| Formula | Space group | Case | Functional | Density of states within about 0.4 eV of the Fermi energy [states/eV per atom] |
|---|---|---|---|---|
| NbV$_{2}$Mo | P4/mmm, #123 | neutral antisite niobium on the molybdenum sublattice ($\mathrm{Nb_{Mo}}$), supercell size: 32 atoms | DFT-HSE06 | 1.099 |